Compound, Symmetry, Case, Method, Result
AlAs, -, "(110) slab, thickness: approx. 10 Å", PBE0@PBE, calculated minimum vertical band gap 2.610 eV
AlRu, R-3m, "Ga_Al center, 1-in-16 doping, with -1.5% equibiaxial strain parallel to (111)", DFT (PBEsol), DOS within ~0.4 eV of EF 0.712 states/eV per atom